First-principles data

Li2CaBr4 (C2/m, #12) | HSE06 hybrid DFT | calculated minimum direct energy gap: 5.927 eV | hole effective mass (harmonic mean over directions): 1.153 mₑ
ZnGa2SnN4 (I-4) | DFT-LDA | calculated widest band gap in the vicinity of the Fermi level: 0.932 eV | calculated ε(lowest unoccupied) − ε(highest occupied): 0.932 eV
wurtzite-derived magnesium germanium nitride, substitutional silicon on the nitrogen site (SiN) (site 2 of 2), substituted fraction x = 1/16 | r2SCAN meta-GGA | total spin moment m_s of the cell: 1 μ_B | maximum local spin moment: 0.280 μ_B
Hf5Ru4Ni (P4/mmm, #123) | mTASK | N(E) within ~0.2 eV of E_F: 0.523 states/eV per atom
Hf3ZrIn3 (P63/m), neutral Zr interstitial, 28-atom cell, from the pure elements | rev-vdW-DF2 (remark: doubtful: it includes the strain energy of another functional's geometry) | ΔE_f: 3.82 eV
Ni2PTe2 (P63/mmc), Fe substituting for Ni, 1 in 12 | HSE06+D3(BJ) | N(E) within ~0.4 eV of E_F: 0.397 states/eV per atom
NbCrPt6 (P4/mmm, #123) | r2SCAN meta-GGA | N(E) within ~0.4 eV of E_F: 0.687 states/eV per atom | spin polarization P close to the Fermi level: 45.35 % | maximum local spin moment: 3.563 μ_B
CuAlTe2, neutral Te vacancy (site 1 of 2) in a sheet, 36-atom cell | r2SCAN meta-GGA | electron affinity: 3.58 eV